Calculated properties

B2GP-PLYP-D3(BJ)//ωB97X-D3(BJ) predicts that gaseous V(NEtMe) (name: (ethylmethylamido)vanadium) (remark: the triplet is spin-contaminated, so the true gap may differ much) has a spin-state splitting E<sub>triplet</sub> − E<sub>quintet</sub> (no ZPE) of 0.46 eV.